DFT results

a Σ5(310) grain boundary in Mo with C in hole 1 and C in hole 3, in a 3-fold cell; PET-MAD (a learned potential); segregation energy per defect -1.09 eV; boundary energy 0.906 J/m²; excess volume 0.412 Å
O_ads on Ru(0001) (O2 dose 30 L, dosing temperature 400 K); r²SCAN (VASP); adsorption energy of the last O atoms -2.40 eV; mean O adsorption energy -2.75 eV
a Σ19(331) grain boundary in Ir with P in hole 1; PET-MAD (a learned potential); segregation energy per defect -1.58 eV; boundary energy -0.26 J/m²; excess volume 0.758 Å
a Σ27(115) grain boundary in Cu with S in hole 1 and S for its roomy atom, in a 2-fold cell; r²SCAN (our DFT code, on a learned potential's structure, coarse mesh); segregation energy per defect -0.966 eV; boundary energy -0.123 J/m²
Ga migration along Ge–O–Si²⁺ (Ge on a Si²⁺ site) at the Si(001)/SiO2 interface under +3.0% strain (model B, across bridge 13, Si–O–Si angle 143°); r²SCAN (CP2K, on a learned potential's structure, spin orbit: False); energy change in the hop 1.12 eV; migration barrier 1.41 eV
(20-23) ruthenium grain boundary (form 2) containing an interstitial sulfur impurity at position 1; PET-MAD (a learned potential); segregation energy per defect -1.52 eV; boundary energy 0.839 J/m²; excess volume 0.483 Å
Co Σ5(210) GB with S_i (site 1) + H_i (site 3); LDA (SIESTA, relaxed, single-ζ); specific resistance 0.9444 fΩ m²
sample 18 of the Si/amorphous Ti0.50Si0.50 junction with S in place of Si at site 2 of the film (neighbour shell of 4 Si); r²SCAN; volume added by the dopant 1.12 Å³; energy left once the dopant is taken out -0.00019 eV; volume change left once the dopant is taken out, in size 0.0055 Å³
a Σ19(116) grain boundary in Mo, second form, with its tight atom taken out; PET-MAD (a learned potential); segregation energy per defect -2.65 eV; boundary energy 2.07 J/m²; excess volume 0.0657 Å
adsorbed oxygen on a single-layer Mo skin on Pt(111) (slab strained by +1%); PET-MAD (a learned potential); O adsorption energy at 1/4 ML -5.35 eV; O adsorption energy from 1/4 to 1/2 ML -5.46 eV; O adsorption energy from 1/2 to 1 ML -4.76 eV; upright O vibration at 1/4 ML 487 cm⁻¹
adsorbed oxygen on a single-layer Ni skin on Cu(111) (slab strained by +1.4%); PET-MAD (a learned potential); O adsorption energy at 1/4 ML -3.98 eV; O adsorption energy from 1/4 to 1/2 ML -3.06 eV; O adsorption energy from 1/2 to 1 ML -1.43 eV; upright O vibration at 1/4 ML 495 cm⁻¹
substitutional S on Ge site 3, coordinated by 1 Ti, 1 Ge and 2 Si, in atomic layer 3 of the Si0.5Ge0.5/amorphous Ti0.62(Si,Ge)0.38 interface (sample 3); r²SCAN; volume added by the dopant -2.65 Å³; energy left once the dopant is taken out 0.00026 eV; volume change left once the dopant is taken out, in size 0.16 Å³
As_Si at the a-Zr0.50Si0.50/Si contact (plane 3, site 1, 4 Si neighbours, sample 3); PET-MAD (a learned potential, unrelaxed); segregation energy from the bulk -0.099 eV
Si⁰–Si²⁺–O pathway for silicon migration (entry 7, Si–Si distance of 2.40 Å and Si–O–Si angle of 136°) in model A of the interface between (001) silicon and SiO2 at -4.0% strain; PET-MAD (a learned potential); formation energy relative to the atom in crystalline Si 3.72 eV; migration barrier 0.481 eV
Sn_Si at the a-Hf0.50Si0.50/Si contact (sample 3, plane 2, site 2, neighbours: 1 Hf, 4 Si); r²SCAN (VASP, relaxed, spin orbit: False); segregation energy from the bulk -0.284 eV; shift of the electron barrier 0.129 eV; volume added by the dopant 10.1 Å³
Pd in non-crystalline SiO2 (model D) moving along Si⁴⁺-O-Si⁴⁺ across site 6 (Si-O-Si = 116°); r²SCAN (VASP, on a learned potential's structure); formation energy relative to the atom in crystalline Si 2.07 eV; migration barrier 0.471 eV
Se_Si at the a-Ti0.50Si0.50/Si contact (plane 2, site 1, 4 Si neighbours, sample 23); a tunnelling model on r²SCAN (our DFT code, unrelaxed); log10 of the contact resistivity in Ω cm² -9.46
Σ3(112) grain boundary in Mo with S in hole 1 and C in hole 2 and O in hole 3, in a 3-fold cell; PET-MAD (a learned potential); segregation energy per defect -0.79 eV; boundary energy -0.453 J/m²; excess volume 0.779 Å
(10-11) GB in Ru interstitially doped with C at positions 1 and 2; r²SCAN (our DFT code, relaxing); segregation energy per defect -0.431 eV; boundary energy -0.456 J/m²; excess volume 0.989 Å; specific resistance 1.465 fΩ m²
Sb for Ge in plane 2 (site 4, with 3 Ge and 1 Si as neighbours) at a contact of amorphous Ti0.33(Si,Ge)0.67 on Si0.5Ge0.5, sample 1; r²SCAN; volume added by the dopant 7.02 Å³; energy left once the dopant is taken out 0.00015 eV; volume change left once the dopant is taken out, in size 0.11 Å³
oxygen on a monolayer of Ru on Pt(111), after 24 L of O2 at 350 K; kinetic Monte Carlo on BEEF-vdW (VASP, hop ceiling: 10); oxygen coverage 0.71 ML
In for Si in plane 1 (site 2, with 1 Ti, 1 Ge and 3 Si as neighbours) at a contact of amorphous Ti0.50(Si,Ge)0.50 on Si0.5Ge0.5, wide sample 9; r²SCAN (our DFT code, unrelaxed); segregation energy from the bulk -0.684 eV; shift of the electron barrier 0.058 eV
Σ3 twist (110) grain boundary in Cu, second form, with its roomy atom taken out, in a 2-fold cell; r²SCAN; segregation energy per defect -0.231 eV; boundary energy 1.12 J/m²; excess volume 0.349 Å; specific resistance 0.1879 fΩ m²
atomic oxygen on a -2% strained Co(0001) surface; PET-MAD (a learned potential); O adsorption energy at 1/4 ML -3.99 eV; O adsorption energy from 1/4 to 1/2 ML -3.11 eV; O adsorption energy from 1/2 to 1 ML -1.54 eV; upright O vibration at 1/4 ML 574 cm⁻¹